Calculated properties

When Ti4CoNiAl5 (Pm) (-3% biaxial strain in the (010) plane) is calculated with CHGNet 0.3.0 (machine-learned potential), the average volume per atom is 15.5 Å³/atom.